Simulation summary

crystal	symmetry	system	method	remark	result
YScGe2O7	C2	neutral Sc-on-Ge antisite, simulation box of 33 atoms	optPBE-vdW	-	net spin moment of the cell 1 μB; largest spin moment on one atom 0.488 μB
Ba2CuAuO4	P4/mmm	neutral vacancy on the Cu sublattice, simulation box of 32 atoms	BLYP	doubtful	net spin moment of the cell 0.050 μB
ScIn2N3	P-3m1	Mg-on-Sc substitution, 1 in every 4 substituted	mBEEF	doubtful	net spin moment of the cell 0.250 μB; largest spin moment on one atom 0.036 μB
TiHf2NbO8	P1	neutral vacancy on the O sublattice (site 4 of 4), simulation box of 36 atoms	HISS	-	net spin moment of the cell 3 μB; largest spin moment on one atom 0.751 μB
MoSTe	-	Sb substituting for Mo (8-fold site) in a sheet, 1 in 12	DFT (PBEsol)	doubtful: the moment doesn't fit the electron count, so bands are partly filled on this k-mesh	net spin moment of the cell 0.502 μB; largest spin moment on one atom 0.057 μB
GeSiO4	Cmmm	As-on-O substitution (next to 2 Ge and 1 Si), 1 in every 32 substituted	mBEEF	-	net spin moment of the cell 1 μB; largest spin moment on one atom 0.421 μB
calcia	-	As-on-O substitution, 1 in every 16 substituted	DFT-LDA	-	net spin moment of the cell 0.999 μB; largest spin moment on one atom 0.314 μB
BiSeI	Pnma	Te substituting for I, 1 in 8	DFT-LDA	-	net spin moment of the cell 1 μB; largest spin moment on one atom 0.745 μB